Simulation summary

PBEsol gives Y2NiPdAs2 (Pmc21, orthorhombic) (uniaxial [010] strain of +0.8%) a DOS within ~0.4 eV of EF of 0.372 states/eV per atom, an E_strain of 0.338 meV/atom and a uniaxial stress (tension positive) of 0.977 GPa.

PBEsol gives copper cadmium germanium sulfide (Cu2CdGeS4) (Ama2, orthorhombic) a DOS within ~0.4 eV of EF of 0.363 states/eV per atom.

HSE06 gives ScCu2O4 (I41/a, tetragonal) (fixed GdCu2O4 cell) a DOS within ~0.4 eV of EF of 0.133 states/eV per atom, a spin polarisation in the vicinity of the Fermi level of 100 % and a maximum site-projected spin moment of 0.523 Bohr magnetons.

PBEsol gives Ir3Co (Imm2, orthorhombic) (120° spin spiral) a DOS within ~0.4 eV of EF of 1.336 states/eV per atom, a maximum site-projected spin moment of 1.472 Bohr magnetons and an energy relative to the state initialized with parallel spins of 60.24 meV per Co atom.